Simulation summary

When an O atom (bonded to 1 In and 3 Ga; to 1 In and 2 Ga without the defect; 2.83 Å from the defect) at interstitial H (charge -1; as a hydroxyl; nearest metals Ga at 2.5 Å, In at 2.7 Å, In at 2.9 Å, In at 2.9 Å and Zn at 3.0 Å) in InGaZnO₄ (amorphous) is calculated with DFT (r2SCAN) (remark: not checked against measurements; a learned potential made the glass; it may ionize in a larger cell; metals trap two of the electrons, and in HSE06 such forms are almost never as stable as charge +1; includes a lasting rearrangement of the glass; without the cell's charged background, about 0.2 eV higher per unit of positive charge; with the core hole its sign may differ), the initial-state contribution to the O 1s binding energy shift from the average over O atoms in the defect-free film is 0.07 eV and the initial-state oxygen 1s core-electron binding energy minus that of the same atom without the defect is 0.39 eV.
When interstitial N in the Mo(110) subsurface (3 N* per cell, areal density 5.3 nm⁻², weakest-binding one moved to its minimum-energy site 2.15–4.3 Å under the surface, other N* staying adsorbed) is calculated with rev-vdW-DF2 (remark: this method missed its lab check on pure metals), the energy relative to the N adatom is 1.53 eV.
When epitaxial Nb strained to the in-plane lattice of Ag(111) is calculated with rev-vdW-DF2 (remark: the same calculation in r2SCAN+rVV10 missed its lab check on wetting), the formation energy per atom of monolayer 1 relative to the unstrained bulk metal (negative = wetting) is 1.17 eV, the energy per atom to add ML 2, referenced to strain-free bulk metal is -0.10 eV, the energy per atom to add ML 3, referenced to strain-free bulk metal is 0.12 eV, the energy per unit area to cover the bare substrate with one monolayer taken from the bulk metal is 2.55 J/m² and the energy per atom to bury the first monolayer beneath the top substrate layer is -0.57 eV.
We ran r2SCAN ΔSCF on a Zn atom (neighbours O at 1.98, 1.99 and 2.01 Å; H at 1.61 Å; nearest metal In at 2.77 Å; 1.61 Å from the defect) at interstitial H (charge -1; as H on metal; nearest metals Zn at 1.6 Å, In at 1.8 Å, In at 3.0 Å, Ga at 3.2 Å and In at 3.2 Å) in a-In–Ga–Zn–O with cation ratio In:Ga:Zn = 4:1:1 (remark: not checked against measurements; a learned potential made the glass; usually not the lowest form at this charge; without the cell's charged background, about 0.2 eV higher per unit of positive charge) and found that its zinc 2p core-level binding energy minus its mean value in the film without defects is -0.10 eV.
We ran DFT-LDA on Hf₀.₅Zr₀.₅O₂ (polar orthorhombic Pca2₁) doped with Gd on 12.5% of the cation sublattice and charge-balanced by vacancies on 3.12% of O sites (single-domain (111) epitaxial film at 0% in-plane biaxial strain, single Hf₁₄Zr₁₄Gd₄O₆₂ SQS, 1 ∥ long axis, 3 ∥ polarization defined relative to the fluorite phase) (remark: not checked against measurements) and found that its elastic stiffness coefficient c11 (Voigt notation) is 350 GPa, its elastic stiffness coefficient c22 (Voigt notation) is 387 GPa, its elastic stiffness coefficient c33 (Voigt notation) is 388 GPa, its elastic stiffness coefficient c23 (Voigt notation) is 141 GPa, its elastic stiffness coefficient c13 (Voigt notation) is 131 GPa and its elastic stiffness coefficient c12 (Voigt notation) is 156 GPa.
We ran DFT (r2SCAN) on an interstitial fluorine atom complexed with an interstitial hydrogen atom in alpha-quartz silicon dioxide (P3₂21, no. 154) (net charge 0 e) and found that its net atomic charge from Bader analysis for one O atom 4.2 Å from the center of the defect is -1.62 e, its net atomic charge from Bader analysis for one O atom 4.3 Å from the center of the defect is -1.61 e, its net atomic charge from Bader analysis for one O atom 4.5 Å from the center of the defect is -1.61 e, its net atomic charge from Bader analysis for one O atom 4.6 Å from the center of the defect is -1.61 e, its net atomic charge from Bader analysis for one Si atom 4.7 Å from the center of the defect is 3.23 e and its net atomic charge from Bader analysis for one Si atom 4.9 Å from the center of the defect is 3.24 e.
We ran PBEsol ΔSCF on r2SCAN+rVV10 geometries on a Hf atom (bonded to 4 Cl, and to 2 Ir of the surface) of intact adsorbed HfCl4 on pristine iridium (111) substrate (coverage 0.98 × 10¹⁴ cm⁻²) (remark: its lab check passed, but had no case like this; its calibration, in a metal, may not carry over; less sure for a transition metal in a compound) and found that its binding energy of the Hf 4f7/2 photoemission line (zero at the Fermi level, calibrated using one measured line) is 15.45 eV.
When gaseous SiCl(OH)(OSiH3)2 is calculated with ωB97X-D3(BJ), the permanent electric dipole moment (μ) is 0.88 D.
When a substrate-free Hf₀.₅Zr₀.₅O₂ film 5 cation layers thick, cut parallel to the (111) plane of the monoclinic P21/c crystal (Hf and Zr alternating from plane to plane, clean and uncapped) is calculated with r2SCAN+rVV10 (remark: not checked against measurements), the tensile (+) or compressive (−) surface stress along the cell's 7.29 Å axis is 4.60 N/m, the diagonal component of the surface stress tensor perpendicular to the 7.29 Å lattice vector (tension taken as positive) is 1.90 N/m and the magnitude of the surface shear stress along the 7.29 Å cell edge is 1.39 N/m.
When Au2Pb (Fd-3m) (r2SCAN structure) is calculated with HSE06 + Boltzmann transport with a constant relaxation time (remark: the same calculation in r2SCAN missed its lab check on Hall coefficients for a constant mean free path), the ordinary Hall coefficient for ωcτ ≪ 1 at 295 K (RH < 0 for electrons) is -13.1 ×10⁻¹⁰ m³/C.
We ran binary-encounter-Bethe (BEB) theory on Hartree-Fock orbitals with an ωB97M-V threshold on gaseous C2N2 (name: cyanogen) (remark: not checked against measurements) and found that its total ionization cross section at an incident electron energy of 15 eV is 0.195 Å², its total ionization cross section at an incident electron energy of 20 eV is 1.18 Å², its total ionization cross section at an incident electron energy of 30 eV is 3.01 Å², its total ionization cross section at an incident electron energy of 50 eV is 4.79 Å², its total ionization cross section at an incident electron energy of 70 eV is 5.37 Å² and its total ionization cross section at an incident electron energy of 100 eV is 5.47 Å².
We ran rev-vdW-DF2 on a (131) slab of ScSi (scandium monosilicide) (Cmcm, no. 63) (outer planes as cut: Sc/Si/Si/Sc at depths of 0.0/0.3/0.4/0.7 Å, axes: 4.0 × 9.9 × 3.7 Å) (remark: not checked against measurements) and found that its surface energy σ is 1.66 J/m².
We ran DFT (r2SCAN) on Ni_Al at the Σ5(310)[001] STGB in RuAl (CsCl structure) (GB solute coverage = 1.18 atoms nm⁻²) (remark: not checked against measurements) and found that its segregation energy relative to the equivalent site in bulk RuAl (negative if bound), most stable site is -0.54 eV.
When a Ti atom (bonded to 1 C at 2.20 Å, 2 O at 2.21 to 2.51 Å and 2 Al at 2.64 to 2.93 Å; 0.3 Å outside the electrode's outer plane) in a stack of monoclinic HfO2(001) between Ti3AlC(001) electrodes is calculated with PBEsol ΔSCF on r2SCAN geometries (remark: atoms' shifts narrowly missed their lab check; one small model of the interface; the stack's own moments are left out), the titanium 2p3/2 photoelectron binding energy Eb below the Fermi level, calibrated to one experimental reference line is 455.12 eV, the Ti 2p chemical shift from the mean binding energy in the electrode interior is 0.53 eV, the initial-state shift ΔEB of the Ti 2p level relative to its mean in the interior of the electrode is 0.80 eV and the final-state term of ΔEB(Ti 2p) relative to the mean EB in the electrode interior is -0.27 eV.
When gaseous GaH2Ph (name: dihydrido(phenyl)gallium) is calculated with ωB97M-V//ωB97X-D3(BJ), the Ga(4p) character of the attached electron's orbital at the anion's equilibrium geometry is 71 %, the C(2p) character of the attached electron's orbital at the anion's equilibrium geometry is 11 %, the Ga(4s) character of the attached electron's orbital at the anion's equilibrium geometry is 10 %, the H(1s) character of the attached electron's orbital at the anion's equilibrium geometry is 5 % and the root-mean-square (RMS) radius of the orbital occupied by the extra electron in the geometry-optimized anion is 2.3 Å.
When a shorted PbZr₀.₅Ti₀.₅O₃-based FeCAP (P4mm phase, (001) orientation) with Pt(001) electrodes (17 cation planes thick, ending in (Zr,Ti)O2, ordered alloy, fcc Pt strained to fit the film, abrupt single-domain model) is calculated with r2SCAN+rVV10 (remark: this method missed its lab check; includes any change in the interface's bonding), the ΔφBn on switching P from pointing toward the electrode to pointing away from it is 0.42 eV, the n-type SBH difference between polarization states (away from minus toward the electrode, scaled to large film thickness) is 0.43 eV and the λ_eff is 0.023 Å.
When a parallel bilayer of CdI2-type ZnCl2 on H-MoTe2 in AbA BcA stacking (atomic planes listed from the bottom, A/B/C for anions, layers strained to share one in-plane unit cell) is calculated with optB86b-vdW (remark: not checked against measurements), the valence band edge Ev relative to the vacuum above the top surface is -4.940 eV and the vacuum-aligned CBM (top-side vacuum reference) is -3.797 eV.
We ran PBEsol ΔSCF on r2SCAN+rVV10 geometries on a Cl atom (in Cl3Hf; bonded to Hf, and to W of the surface; one of 2 alike) of the adsorbed product of the step HfCl4 → HfCl3* + Cl* on pristine tungsten (110) substrate (coverage 0.88 × 10¹⁴ cm⁻²) (remark: not checked against measurements; the product may have lower forms) and found that its Cl 2p3/2 binding energy shift relative to Cl bonded to Hf in gas-phase HfCl₄ (work function of the adsorbate-free surface added) is -2.01 eV.
We ran HSE06 on r2SCAN geometries on an In atom (neighbours O at 2.15, 2.15, 2.17, 2.20, 2.20 and 2.31 Å; nearest metal In at 3.13 Å; 5.35 Å from the defect) at an O vacancy (charge +1; the missing O was bonded to 1 In and 2 Zn; nearest metals Zn at 1.9 Å, Zn at 1.9 Å, In at 2.3 Å, Zn at 2.8 Å and Zn at 3.1 Å) in a-In–Ga–Zn–O with cation ratio In:Ga:Zn = 5:1:6 (remark: a learned potential made the glass; it may ionize in a larger cell; this form is never the stable one in HSE06) and found that its s-orbital spin population in the atom's PAW sphere is 0.004 electrons, its p-projected spin density integrated over the atomic PAW sphere is 0.002 electrons and its d-orbital spin population in the atom's PAW sphere is 0.001 electrons.
We ran PBE0-D3(BJ)//ωB97X-D3(BJ) on the gas-phase dissociative ionization e⁻ + (SiMe2OMe)2O → (CH3)2SiOSi(CH3)2OCH3⁺ (rearranged) + OCH3 + 2 e⁻ (parent molecule: 1,3-dimethoxytetramethyldisiloxane) (remark: not checked against measurements) and found that its thermodynamic energy threshold E_thr at 0 K is 9.72 eV.
When gaseous Mo(CO)3(PF3)⁺ (doublet, cation of: tricarbonyl(trifluorophosphine)molybdenum) is calculated with ωB97X-D3(BJ), the θ_max(C–Mo–P) is 95 °.
We ran HSE06 (partly with r2SCAN force constants) + T-matrix and Boltzmann transport on gallium replacing beryllium in wurtzite beryllia (q = +1, w/o free-carrier scattering, directional avg.) (remark: the same calculation in r2SCAN missed its lab check on dopants that give free carriers; the defect's scattering is probably a little low) and found that its threshold defect concentration (10% decrease in lattice thermal conductivity κ_lat, 300 K) is 7e+18 per cm³ and its threshold defect concentration (50% decrease in lattice thermal conductivity κ_lat, 300 K) is 9e+19 per cm³.
When a vacant oxygen site in rhombohedral LAO (R3̄c, no. 167) (net charge +2 e) is calculated with DFT (r2SCAN), the mean Bader charge on 2 Al atoms at 2.1 Å from the defect centre is 2.48 e, the mean Bader charge on 4 O atoms at 2.5 Å from the defect centre is -1.57 e, the mean Bader charge on 4 O atoms at 2.6 Å from the defect centre is -1.56 e, the net atomic charge from Bader analysis for one La atom 2.6 Å from the center of the defect is 2.15 e, the mean Bader charge on 2 La atoms at 2.8 Å from the defect centre is 2.15 e and the net atomic charge from Bader analysis for one La atom 2.9 Å from the center of the defect is 2.15 e.
We ran B2GP-PLYP-D3(BJ)//ωB97X-D3(BJ) on the gas-phase dissociative ionization e⁻ + HfCp(NMe2) → HfCp + NMe2⁺ + 2 e⁻ (remark: not checked against measurements; spin-contaminated; a ground state's spin is unsure; the ion is taken intact, though it has a lower isomer) and found that its thermodynamic energy threshold E_thr at 0 K is 12.78 eV.